Simulation summary

r2SCAN meta-GGA run on GeO2, Pd_{i} diffusion, α-quartz, net charge 0 (remark: this method missed its lab check) finished: diffusion barrier along [0 0 1] = 0.44 eV
HSE06 hybrid DFT run on Al2O3 in R-3c, Cu_{i} diffusion, corundum, doubly positive, unpaired electrons: 1 finished: migration barrier for 3D percolation = 2.01 eV